DFT results

When trimanganese tellurate (Mn3TeO6) [R-3, no. 148] is calculated with LAK (remark: not the ground state), the magnetization M is 1.5 Bohr magnetons per atom.

When Co2Cu3 [R-3m] (+1.5% biaxial strain in the (0001) plane) is calculated with PBEsol, the magnetization M is 0.6 Bohr magnetons per atom.